First-principles data

| Formula | Symmetry | Case | Functional | Remark | Result |
|---|---|---|---|---|---|
| monoclinic ErNbO4 | - | - | DFT (r2SCAN) | - | heat of formation -3.49 eV/atom |
| silver zinc indium sulfide (Ag2ZnIn2S5) | Cm, monoclinic | neutral V_Zn defect | DFT (r2SCAN) | unsure | change in net spin moment caused by a single vacancy 0.00 μB |
| Sr-Pd-Al compound SrPdAl6 | P4/mmm, tetragonal | (201)-oriented surface | DFT (r2SCAN) | - | specific surface energy 1.17 J m-2 |
| zincospiroffite (Zn2Te3O8) | - | - | r2SCAN+U, scaled to measurement | - | r²SCAN+U emission energy E_em of Mn²⁺ 1.69 eV |
| ordered Ba0.75Sr0.25O | Pm-3m, cubic | - | hybrid DFT (HSE06) | - | calculated minimum vertical gap between the valence and conduction bands 3.46 eV; bandgap calculated with spin–orbit coupling (SOC) 3.36 eV |
| CuGe2As3 | Cc, monoclinic | - | DFT (r2SCAN) | −2.45 eV on another face | r²SCAN adsorption energy difference ΔE_O − ΔE_OOH -2.15 eV |
| AgCuHgSnTe4 | I-4 | start: HSE06 | GW (G₀W₀@HSE06) | - | calculated bandgap energy 0.21 eV |
| CaAl2As2O7 | R32, rhombohedral | (0001)-oriented surface | DFT (r2SCAN) | may be polar | specific surface energy 2.07 J m-2 |